With B3LYP-D4/C-PCM with no outer waters, we obtain for the water-solvated [AgBr(H2O)2] complex (distorted T-shaped, singlet) a d(Ag–Br) of 2.515 Å, a distance from Ag to the nearest coordinated water oxygen of 2.293 Å and a longest Ag–water bond distance of 2.580 Å.